Simulation summary

rVV10 run on I3F in Cmc21 finished: hole effective mass m_h* harmonically averaged over directions = 1.366 m_0
vdW-DF3-opt1 run on SrGaAlS4 in No. 125 finished: hole effective mass m_h* harmonically averaged over directions = 0.886 m_0
MN15-L run on Cs2LiRhBr6 in No. 164 (remark: doubtful) finished: hole effective mass m_h* harmonically averaged over directions = 2.947 m_0
TASK run on YInSiGeO7 in No. 1 finished: hole effective mass m_h* harmonically averaged over directions = 2.376 m_0
HSE06 hybrid DFT run on Ba4TeO3 in No. 221 finished: hole effective mass m_h* harmonically averaged over directions = 0.449 m_0
HSE06+D3(BJ) run on ordered GaI0.5Br1.5 in No. 8 finished: hole effective mass m_h* harmonically averaged over directions = 0.890 m_0, G_H = 7.14 GPa, Young's modulus (Voigt–Reuss–Hill average) = 17.99 GPa, highest Gamma-point phonon wavenumber of the calculated cell = 317.7 cm^-1, mixing enthalpy with respect to C2/m GaI2 and C2/m GaBr2 = 7.964 meV per atom, ν_VRH = 0.260
MS1 run on BaZrS3 in No. 167 (remark: doubtful) finished: hole effective mass m_h* harmonically averaged over directions = 0.396 m_0
DFT (PBEsol) run on LiAgIn2Se4 in I-4 finished: hole effective mass m_h* harmonically averaged over directions = 0.377 m_0, G_H = 13.63 GPa, Young's modulus (Voigt–Reuss–Hill average) = 36.83 GPa, single-crystal elastic constant C11 = 51.19 GPa, single-crystal elastic constant C12 = 35.12 GPa, single-crystal elastic constant C13 = 36.35 GPa